First-principles data

r²SCAN predicts that MgTiWO₆ (space group #163) has a G of 75.8 GPa, a Young's modulus (Y) of 193 GPa, a Poisson ratio (ν) of 0.27, a ρ of 5.91 g/cm^3, a hydrostatic bulk modulus of 130 GPa and a universal elastic anisotropy (A_U) of 0.56. r²SCAN+U gives LiMoO₂ (space group #12) a G of 42.8 GPa, a Young's modulus (Y) of 113 GPa, a Poisson ratio (ν) of 0.32, a ρ of 5.53 g/cm^3, a hydrostatic bulk modulus of 101 GPa and a universal elastic anisotropy (A_U) of 1.1.